We ran r2SCAN-D4//ωB97X-D3(BJ) on the gas-phase dissociation Bi(OtBu) → Bi + OtBu (remark: not checked against measurements) and found that its bond dissociation energy D_0 is 2.23 eV.

When the splitting of a free TeOCl molecule into neutral TeO and Cl fragments is calculated with CCSD(T)//ωB97X-D3(BJ) (remark: not checked against measurements), the bond dissociation energy D_0 is 2.51 eV.

When the gas-phase dissociation BMe(OH2) → BMe + H2O is calculated with B2GP-PLYP-D3(BJ)//ωB97X-D3(BJ) (remark: not checked against measurements), the bond dissociation energy D_0 is 0.19 eV.

We ran PBE0-D3(BJ)//ωB97X-D3(BJ) on bond scission in a free AuCl(PH3) molecule to form AuCl and PH3 (remark: not checked against measurements) and found that its bond dissociation energy D_0 is 2.44 eV.